DFT results

The band of the O-C stretch of CH3 bonded to O (2 modes per cell) at the reacting site after the step O-H* + SiPh(OMe)3 → O-SiPh(OMe)2* + MeOH on hydroxylated α-Al2O3(0001), with 15.3 bridging OH per nm² (1.4 nm² cell) was studied in rev-vdW-DF2 (remark: not checked against measurements; the product may have lower forms), where its IR intensity per cell with the field normal to the surface equals 82 km/mol.
Within DFT-PBEsol, the band of the symmetric N-H stretch of weakly hydrogen-bonded NH2 bonded to Hf and Si (one mode per cell) at the reacting site before the step N-Hf(NH2)(NMe2)2* + NH3 → N-Hf(NH2)2(NMe2)* + HNMe2 (earlier: Hf(NMe2)4 binds at N-H and loses NMe2 as HNMe2, then NH3 replaces the grafted group's NMe2 with NH2, releasing HNMe2) on β-Si3N4(0001) with 6.0 NH2 and 6.0 NH per nm² (1.5 nm² cell) (remark: not checked against measurements; rough, from few k-points) is found to have an in-plane IR intensity per cell (x + y) of 35 km/mol.
The band of the O-H stretch of OH bonded to Si (one mode per cell) at the reacting site before the step O-SiMe3* + Si2Cl6 → O-Si(SiCl3)Cl2* + SiMe3Cl (earlier: SiMe3(NMe2) binds at O-H and loses NMe2 as HNMe2; SiCl3 = trichlorosilyl) on α-cristobalite SiO2(101) with 4.9 single silanols per nm² (1.6 nm² cell) was studied in rev-vdW-DF2 (remark: not checked against measurements), where its IR intensity per cell with the field normal to the surface equals 30 km/mol.
The band of the Si-Cl stretch of Cl bonded to Si (one mode per cell) at the reacting site after the step SiHCl3(g) → SiHCl2* + Cl* (at two neighbouring top atoms (bare Si and bare Si)) on otherwise H-passivated (111) surface of Si (1.2 nm² surface cell) was studied in DFT-PBEsol (remark: not checked against measurements; the product may have lower forms; rough, from few k-points), where its in-plane IR intensity per cell (x + y) equals 1.2 km/mol.
Within rev-vdW-DF2, the band of the rock of CH3 bonded to C (mixed with the bend of CH bonded to two C and N; the 4th highest in wavenumber of 8 such; 2 modes per cell) at the reacting site after the step SiH3(NiPr2) → SiH3* + NiPr2* on bare Mo(110) (1.1 nm² cell) (remark: not checked against measurements; the product may have lower forms) is found to have an IR intensity per cell with the field normal to the surface of 0.3 km/mol.
The band of the rock of CH3 bonded to N (mixed with the antisymmetric deformation of CH3 bonded to N; the highest in wavenumber of 3 such; 4 modes per cell) at the reacting site after the step Hf(NMe2)4 → Hf(NMe2)3* + NMe2* on clean GaN(10-10) (1.0 nm² surface cell) was studied in rev-vdW-DF2 (remark: not checked against measurements; the product may have lower forms), where its IR intensity per cell with the field normal to the surface equals 24 km/mol.
Within rev-vdW-DF2, the band of the C-H stretch of CH3 bonded to N (the 3rd highest in wavenumber of 4 such; one mode per cell) at the reacting site after the step Hf(NMe2)4 → Hf(NMe2)3* + NMe2* on Ru(0001), with a quarter layer of O in hcp hollows (2×2) (1.0 nm² cell) (remark: not checked against measurements; the product may have lower forms) is found to have an IR intensity per cell with the field normal to the surface of 3.8 km/mol.
The band of the O-H stretch of OH bonded to Al (one mode per cell) at the reacting site after the step O-H* + MoO2Cl2 → O-MoO2Cl* + HCl on OH/H-terminated AlN(10-10) (one OH on each surface Al, one H on each surface N) (0.9 nm² surface cell) was studied in rev-vdW-DF2 (remark: not checked against measurements; the product may have lower forms), where its IR intensity per cell with the field normal to the surface equals 18 km/mol.
Within DFT-PBEsol, the band of the antisymmetric Mo-O stretch of O bonded to Mo (one mode per cell) at the reacting site after the step O-H* + MoO2Cl2 → O-MoO2Cl* + HCl on amorphous InGaZnO4 with 6.9 OH per nm² (1.2 nm² cell) (remark: not checked against measurements; one small patch, and a learned potential made the glass; the product may have lower forms; rough, from few k-points) is found to have an in-plane IR intensity per cell (x + y) of 390 km/mol.